Computed values

As measured, SiO2 (phase not stated) has a band gap of 9.0 eV (indirect).
Q: What does HSE06@PBE give for SiO2 (space group Fddd)?
A: The theoretical largest gap near EF is 7.614 eV and the theoretical energy of the lowest unoccupied state relative to the highest occupied state is 7.614 eV.

Measurements on Ag (Fm-3m) find a mean surface energy of 1.13 J/m².
Task: estimate the DFT-PBE result for the hcp Ag(0001) surface (space group P63/mmc) (film thickness 4.7 Å) (remark: doubtful: it includes the strain energy of another functional's geometry).
Answer: specific surface energy 0.65 J/m²

Q: What does HSE06@PBE give for rhombohedral ordered Al0.5In1.5O3 (space group R3)?
A: The theoretical electronic band gap is 3.05 eV.

Q: What does DFT (r2SCAN) give for tetragonal NbWO4 (space group P-421m)?
A: The density of states N(E) averaged over approximately EF ± 0.4 eV is 0.341 states/eV per atom.